First-principles data

Crystal	Space group	Case	Theory	Remark	Result
AlAsO4	Cmmm	-	DFT (PBEsol)	-	static dielectric constant 11.9
TiPtS3Se	P3m1	-	rVV10	-	magnetic moment per atom 0.06 μB/atom
GeSi4C	#44	-	vdW-DF3-opt1	-	density of states within about 0.2 eV of the Fermi energy 0.040 states/eV per atom
Tl4H2SeSBr2	Pm	-	hybrid DFT (HSE06)	-	calculated VBM–CBM gap 2.34 eV
KInO2	#194	biaxial ε_∥ = -1%, (11-20) plane	N12	without LO-TO splitting	ω_max(Γ) 509 1/cm
InGa2Sb3	#21	-	hybrid DFT (HSE06)	-	calculated VBM–CBM gap 0.42 eV
Nb2Ru	#164	-	MS2	-	density of states within about 0.2 eV of the Fermi energy 0.441 states/eV per atom
cinnabar-type HgTe	-	biaxial ε_∥ = -1%, (11-20) plane	DFT (r2SCAN)	-	ΔE vs. the undeformed cell 0.771 meV per atom; mean in-plane stress σ_∥ (positive = tensile) -0.390 GPa